Computed values

1. LiAlBr4, atomically thin sheet: DFT-PBE electron affinity 3.6 eV
2. 2H-GaCuO$_{2}$, +2% (0001) biaxial strain, out-of-plane dimension fixed: DFT-PBE energy relative to the unstrained cell 7.539 meV/atom, mean in-plane stress, positive in tension 5.403 GPa
3. NbScH$_{2}$ [Pmmm, no. 47], under biaxial strain of +3.6% in the (100) plane: DFT-r2SCAN calculated band gap 0.0 eV
4. HfSiC$_{2}$ [P3m1, no. 156], under biaxial strain of -1.5% in the (0001) plane: PET-MAD-S 1.6 (machine-learned potential) volume 13 Å³/atom